initially bare Al(110), then modified (added F: 6.7 per nm²), recoil ejection of AlF from the surface, kick along the outward normal to the group AlF as a whole with ligands that it shared with its neighbours, which has 7 Al-Al and 1 F-Al bonds to the surface and whose Al lies 3.85 Å below the highest atom, 0.90 nm² cell at 0 K, one trajectory after a recoil of 4.446 eV by r2SCAN molecular dynamics -> magnetic moment within the AlF's atomic spheres (at 13.79 fs) 0.00 μB, magnetic moment within the AlF's atomic spheres (at 26.03 fs) 0.00 μB, magnetic moment within the AlF's atomic spheres (at 47 fs) 0.00 μB, magnetic moment within the AlF's atomic spheres (at 79.69 fs) 0.00 μB, magnetic moment within the AlF's atomic spheres (at 128.72 fs) 0.00 μB, magnetic moment within the AlF's atomic spheres (at 171.22 fs) 0.00 μB
rearranged form of amorphous Al2O3 with F, recoil ejection of AlF from the surface, kick along the outward normal to the group AlF as a whole, which has 3 Al-O bonds to the surface and whose Al lies 1.40 Å below the highest atom, 1.11 nm² cell at 0 K, one trajectory after a recoil of 18.28 eV by r2SCAN molecular dynamics (remark: a learned potential made the glass) -> magnetic moment within the AlF's atomic spheres (at 6.18 fs) 0.00 μB, magnetic moment within the AlF's atomic spheres (at 12.52 fs) 0.00 μB, magnetic moment within the AlF's atomic spheres (at 19.33 fs) 0.00 μB, magnetic moment within the AlF's atomic spheres (at 28.59 fs) 0.16 μB, magnetic moment within the AlF's atomic spheres (at 38.4 fs) 0.32 μB, magnetic moment within the AlF's atomic spheres (at 49.38 fs) 0.29 μB